Computed values

TiN (100), bare, reaction OctPO3H2 → C8H18O3P* + H* (by O-H scission, with the H going to the surface's N; OctPO3H2 = octylphosphonic acid), 1.78 nm² cell, gas at 10 Pa by transition-state theory on rev-vdW-DF2//r²SCAN+rVV10 (remark: this method missed its lab check on sticking probabilities; crowded by its periodic images; no saddle was found; the adsorbed molecule has all but reacted) → log10 of the forward rate per site in s⁻¹, ignoring the reverse reaction (250 °C) 4.2
p(2×2) asymmetric-dimer structure of clean Si0.5Ge0.5(100), reaction BCl3 → BCl2* + Cl*, 1.22 nm² cell, gas at 10 Pa by transition-state theory on HSE06-D3(BJ)//r²SCAN+rVV10 (remark: r2SCAN+rVV10 missed its lab check on sticking probabilities; no saddle was found; one random arrangement of the alloy) → log10 of the forward rate per site in s⁻¹, ignoring the reverse reaction (250 °C) 4.3
W(110)-(2×1)-O (0.5 ML, threefold hollow sites), reaction HfCl4 → HfCl3* + Cl*, 1.13 nm² cell, gas at 10 Pa by transition-state theory on optB88-vdW//r²SCAN+rVV10 (remark: r2SCAN+rVV10 missed its lab check on sticking probabilities; no saddle was found) → log10 of the forward rate per site in s⁻¹, ignoring the reverse reaction (250 °C) 4.1
amorphous Al2O3 with 7.2 OH per nm², reaction PhPO3H2 → PC6H6O3* + H* (PhPO3H2 = phenylphosphonic acid), 1.11 nm² cell, gas at 10 Pa by transition-state theory on optB88-vdW//r²SCAN+rVV10 (remark: r2SCAN+rVV10 missed its lab check on sticking probabilities; includes a surface proton's move; no saddle was found; one patch of a glass that a learned potential made; the slab has a lower form) → log10 of the forward rate per site in s⁻¹, ignoring the reverse reaction (250 °C) 4.3
bare Mo(110), reaction Mo(CO)6 → Mo(CO)5* + CO* at a full inhibitor layer of C6H6 (bound by C6H6 → C6H5* + ½ H2; 2.6 per nm²), less one molecule per cell,, 1.54 nm² cell, gas at 10 Pa by transition-state theory on optB88-vdW//r²SCAN+rVV10 (remark: not checked against measurements; no saddle was found; the products lie above the transition state; with estimated vibrations) → log10 of the forward rate per site in s⁻¹, ignoring the reverse reaction (250 °C) 4.2
amorphous WO3 with 4.1 OH per nm² (a model of tungsten's native oxide), reaction Hf(NMe2)4 → HfC8H24N4(H2)* (in which the surface's O-H bond parts, with what it took from the surface in brackets; Hf(NMe2)4 = tetrakis(dimethylamido)hafnium), 1.46 nm² cell, gas at 10 Pa by transition-state theory on optB88-vdW//r²SCAN+rVV10 (remark: r2SCAN+rVV10 missed its lab check on sticking probabilities; no saddle was found; one patch of a glass that a learned potential made) → log10 of the forward rate per site in s⁻¹, ignoring the reverse reaction (250 °C) 4.1
GaN(0001), with OH on three in four of the top Ga atoms and H2O on the rest, reaction SiMe3(NMe2) → SiC5H15N(H)* (in which the surface's O-H bond parts, with what it took from the surface in brackets; SiMe3(NMe2) = (dimethylamino)trimethylsilane), 1.05 nm² cell, gas at 10 Pa by transition-state theory on r²SCAN+rVV10 (remark: this method missed its lab check on sticking probabilities; no saddle was found; the polar slab has an unscreened field; the slab has a lower form) → log10 of the forward rate per site in s⁻¹, ignoring the reverse reaction (250 °C) 4.3
bare Cu(111) surface, reaction [C5H7O2]* + Zr(NMe2)4 → NMe2* + [C5H7O2]Zr(NMe2)3* (Zr(NMe2)4 = tetrakis(dimethylamido)zirconium) at a full inhibitor layer of acetylacetone (enol) (bound by Hacac → C5H7O2* + ½ H2; 2.7 per nm²), less one molecule per cell,, 1.48 nm² cell, gas at 10 Pa by transition-state theory on optB88-vdW//r²SCAN+rVV10 (remark: not checked against measurements; from a constrained structure, not a true saddle; with estimated vibrations) → log10 of the forward rate per site in s⁻¹, ignoring the reverse reaction (250 °C) 4.1
amorphous MoO3 with 4.1 OH/nm² (model of the native oxide on Mo), reaction [C2H3O2]* + Hf(NMe2)4 → NMe2* + [C2H3O2]Hf(NMe2)3* (Hf(NMe2)4 = tetrakis(dimethylamido)hafnium) at a full inhibitor layer of acetic acid (bound by AcOH + OH* → C2H3O2* + H2O; 4.1 per nm²), 1.46 nm² cell, gas at 10 Pa by transition-state theory on HSE06-D3(BJ)//r²SCAN+rVV10 (remark: not checked against measurements; a lower path may exist; a structure isn't fully relaxed; from a constrained structure, not a true saddle; includes a rearrangement of the surface; one patch of a glass that a learned potential made; the reference layer relaxed to a lower form; with estimated vibrations) → log10 of the forward rate per site in s⁻¹, ignoring the reverse reaction (250 °C) 2.3
AlN(0001), with NH2 on three in four of the top Al atoms and NH3 on the rest, reaction BuPO3H2 → PC4H10O3* + H* (BuPO3H2 = butylphosphonic acid), 1.00 nm² cell, gas at 10 Pa by transition-state theory on HSE06-D3(BJ)//r²SCAN+rVV10 (remark: r2SCAN+rVV10 missed its lab check on sticking probabilities; no saddle was found; the polar slab has an unscreened field) → log10 of the forward rate per site in s⁻¹, ignoring the reverse reaction (250 °C) 4.3
amorphous Ta2O5 with 4.7 OH per nm², reaction O-H* + Mo(C6H6)2 → O-Mo(C6H6)(C6H6·H)*, 1.27 nm² cell, gas at 10 Pa by transition-state theory on HSE06-D3(BJ)//r²SCAN+rVV10 (remark: r2SCAN+rVV10 missed its lab check on sticking probabilities; a lower path may exist; a structure isn't fully relaxed; one patch of a glass that a learned potential made; the slab has a lower form) → log10 of the forward rate per site in s⁻¹, ignoring the reverse reaction (250 °C) -0.9
SiOCH, modeled as methylated amorphous SiO2 with 2.8 Si-CH3 and 1.4 OH per nm², reaction O-H* + IiPr → O* and (IiPr·H)* (IiPr = 1,3-diisopropylimidazol-2-ylidene), 1.45 nm² cell, gas at 10 Pa by transition-state theory on HSE06-D3(BJ)//r²SCAN+rVV10 (remark: r2SCAN+rVV10 missed its lab check on sticking probabilities; no saddle was found; one patch of a glass that a learned potential made; the slab may have a lower form) → log10 of the forward rate per site in s⁻¹, ignoring the reverse reaction (250 °C) 4.3
bare Ru(0001) surface, reaction Ru(tmm)(CO)3 → Ru(tmm)(CO)2* + CO* (Ru(tmm)(CO)3 = tricarbonyl(trimethylenemethane)ruthenium) at a full inhibitor layer of (dimethylamino)trimethylsilane (bound by SiMe3(NMe2) → SiC5H14N* + ½ H2; 1.9 per nm²), less one molecule per cell,, 1.57 nm² cell, gas at 10 Pa by transition-state theory on optB88-vdW//r²SCAN+rVV10 (remark: not checked against measurements; no saddle was found; the products lie above the transition state; with estimated vibrations) → log10 of the forward rate per site in s⁻¹, ignoring the reverse reaction (250 °C) 4.2
bare Co(0001), reaction [C2H3O2]* + MoO2Cl2 → Cl* + [C2H3O2]MoO2Cl* at a full inhibitor layer of acetic acid (bound by AcOH → C2H3O2* + ½ H2; 6.8 per nm²), 1.47 nm² cell, gas at 10 Pa by transition-state theory on r²SCAN+rVV10 (remark: not checked against measurements; no saddle was found; the adsorbed precursor is ionized, so this holds only at about one per cell; the products lie above the transition state; with estimated vibrations) → log10 of the forward rate per site in s⁻¹, ignoring the reverse reaction (400 °C) 2.9
hydroxylated m-ZrO2(-111) surface (4.5 bridging OH/nm²), reaction butanal → C4H8O* (in which its C bonds to the surface's O), 1.33 nm² cell, gas at 10 Pa by transition-state theory on optB88-vdW//r²SCAN+rVV10 (remark: r2SCAN+rVV10 missed its lab check on sticking probabilities; a higher saddle may lie on the way; includes a rearrangement of the surface; no saddle was found) → log10 of the forward rate per site in s⁻¹, ignoring the reverse reaction (250 °C) 4.4
β-Si3N4(0001) with 6.0 OH/nm² and 6.0 NH/nm², reaction O-H* + Mo(C6H6)2 → O-Mo(C6H6)(C6H6·H)*, 1.50 nm² cell, gas at 10 Pa by transition-state theory on r²SCAN+rVV10 (remark: this method missed its lab check on sticking probabilities; a lower path may exist; a structure isn't fully relaxed; the slab has a lower form) → log10 of the forward rate per site in s⁻¹, ignoring the reverse reaction (250 °C) -9.2
bare C54-TiSi2(001), reaction MoO2Cl2 → MoOCl2* + O* at a full inhibitor layer of butanal (bound by butanal → C4H7O* + H*; 3.8 per nm²), 1.57 nm² cell, gas at 10 Pa by transition-state theory on r²SCAN+rVV10 (remark: not checked against measurements; other bonds change too; the inhibitors move aside, over an unknown barrier; the slab has a lower form; with estimated vibrations) → log10 of the forward rate per site in s⁻¹, ignoring the reverse reaction (400 °C) 4.2
bare cubic TaN(100), distorted, reaction HfI4 → HfI3* + I*, 1.54 nm² cell, gas at 10 Pa by transition-state theory on optB88-vdW//r²SCAN+rVV10 (remark: r2SCAN+rVV10 missed its lab check on sticking probabilities; a structure isn't fully relaxed; its electronic state is in doubt; the ideal slab's distortion is peculiar to this cell) → log10 of the forward rate per site in s⁻¹, ignoring the reverse reaction (250 °C) 3.9